DFT results

formula & space group & case & method & remark & result \\
\hline
O₅SnW & Cc & under 2 GPa pressure & PBEsol & doubtful & hole effective mass (harmonic mean over directions) 5.747 m₀ \\
Cd₅S₄Se & Imm2 & uniaxially strained by +1.2% along [001] & PBEsol & - & hole effective mass (harmonic mean over directions) 0.261 m₀; energy relative to the unstrained structure 0.270 meV/atom; uniaxial stress (+ tensile, − compressive) 0.334 GPa \\
BiGaS3 & P21/m & - & AM05 & - & hole effective mass (harmonic mean over directions) 1.793 m₀ \\
BaSrZr2O6 & Pmm2 & - & PBEsol & doubtful & hole effective mass (harmonic mean over directions) 1.275 m₀ \\